Calculated properties

## Ga₂RuSc₆ (P6̄2m)
r²SCAN results
reflectance at a wavelength of 450 nm: 43 %
reflectance at a wavelength of 550 nm: 40 %
reflectance at a wavelength of 633 nm: 48 %
reflectance at a wavelength of 650 nm: 49 %

## GeO₄Rh (Cmmm)
r²SCAN results
reflectance at a wavelength of 450 nm: 21 %
reflectance at a wavelength of 550 nm: 18 %
reflectance at a wavelength of 633 nm: 19 %
reflectance at a wavelength of 650 nm: 19 %

## Au₅InLa₆ (Immm)
r²SCAN results
reflectance at a wavelength of 450 nm: 52 %
reflectance at a wavelength of 550 nm: 62 %
reflectance at a wavelength of 633 nm: 60 %
reflectance at a wavelength of 650 nm: 60 %

## Al₂CrPd (P4/mmm)
r²SCAN results
reflectance at a wavelength of 450 nm: 46 %
reflectance at a wavelength of 550 nm: 45 %
reflectance at a wavelength of 633 nm: 45 %
reflectance at a wavelength of 650 nm: 45 %

## BaIn₁₁Mg (C2/m)
r²SCAN results
reflectance at a wavelength of 450 nm: 83 %
reflectance at a wavelength of 550 nm: 82 %
reflectance at a wavelength of 633 nm: 82 %
reflectance at a wavelength of 650 nm: 82 %

## Rh₃SnZn₂ (P3̄m1)
r²SCAN results
reflectance at a wavelength of 450 nm: 48 %
reflectance at a wavelength of 550 nm: 53 %
reflectance at a wavelength of 633 nm: 51 %
reflectance at a wavelength of 650 nm: 51 %

## Ti3Ru4Zn (R-3m)
r²SCAN results
reflectance at a wavelength of 450 nm: 60 %
reflectance at a wavelength of 550 nm: 57 %
reflectance at a wavelength of 633 nm: 57 %
reflectance at a wavelength of 650 nm: 56 %

## La2Pd3SnGe4 (P-4m2)
r²SCAN results
reflectance at a wavelength of 450 nm: 50 %
reflectance at a wavelength of 550 nm: 52 %
reflectance at a wavelength of 633 nm: 56 %
reflectance at a wavelength of 650 nm: 54 %

## AuBiIn (C2/m)
r2SCAN+rVV10 results
reflectance at a wavelength of 450 nm: 68 %
reflectance at a wavelength of 550 nm: 74 %
reflectance at a wavelength of 633 nm: 76 %
reflectance at a wavelength of 650 nm: 76 %

## Rh₈Sc (I4/mmm)
r²SCAN results
reflectance at a wavelength of 450 nm: 69 %
reflectance at a wavelength of 550 nm: 71 %
reflectance at a wavelength of 633 nm: 76 %
reflectance at a wavelength of 650 nm: 76 %

## AuCaIn₄ (Cmcm)
r²SCAN results
reflectance at a wavelength of 450 nm: 70 %
reflectance at a wavelength of 550 nm: 68 %
reflectance at a wavelength of 633 nm: 71 %
reflectance at a wavelength of 650 nm: 71 %

## Ta3Nb4Ru (P4/mmm)
r²SCAN results
reflectance at a wavelength of 450 nm: 52 %
reflectance at a wavelength of 550 nm: 60 %
reflectance at a wavelength of 633 nm: 64 %
reflectance at a wavelength of 650 nm: 65 %

## SrHfZrIr2 (I-4m2)
r²SCAN results
reflectance at a wavelength of 450 nm: 42 %
reflectance at a wavelength of 550 nm: 44 %
reflectance at a wavelength of 633 nm: 43 %
reflectance at a wavelength of 650 nm: 43 %

## TiW (P2₁/m)
r²SCAN results
reflectance at a wavelength of 450 nm: 50 %
reflectance at a wavelength of 550 nm: 51 %
reflectance at a wavelength of 633 nm: 54 %
reflectance at a wavelength of 650 nm: 55 %

## CaHfAs2 (R-3m)
r²SCAN results
reflectance at a wavelength of 450 nm: 29 %
reflectance at a wavelength of 550 nm: 48 %
reflectance at a wavelength of 633 nm: 46 %
reflectance at a wavelength of 650 nm: 46 %

## AgMg₄Y (Pmma)
r²SCAN results
reflectance at a wavelength of 450 nm: 67 %
reflectance at a wavelength of 550 nm: 71 %
reflectance at a wavelength of 633 nm: 72 %
reflectance at a wavelength of 650 nm: 72 %